Simulation summary

| crystal | system | theory | length of the shortest zirconium–nitrogen bond [Å] | longest Zr–N bond length [Å] | minimum adsorbate–substrate bond length d(Zr–Ir) [Å] | d_max(Zr–Ir) to the surface [Å] | Δz above the uppermost heavy atom of the adsorbate-free surface [Å] |
|---|---|---|---|---|---|---|---|
| bare Ir(111) | Zr atom (bonded to 4 N, and to 2 Ir of the surface) of intact adsorbed Zr(NEtMe)4, coverage 0.63 per nm² | r²SCAN+rVV10 | 2.06 | 2.42 | 2.87 | 2.98 | 2.6 |